Calculated properties

In1 Ru4 Sc5 (space group P4/mmm), (101) surface, 9.4 Å film / DFT-r2SCAN / mean NN distance: 2.659 Å / z_max − z_min of the slab's atomic positions: 8.622 Å / shortest interatomic distance d_min: 2.522 Å